Calculated properties

| formula | space group | method | difference between the lowest direct and fundamental band gaps (E_dir − E_g) in DD-r2SCANH [eV] |
|---|---|---|---|
| Zn3BeS4 | R3m | DD-r²SCANH with spin-orbit coupling | 0.00 |
| La4Ga6O15 | Ima2 | DD-r²SCANH with spin-orbit coupling | 0.00 |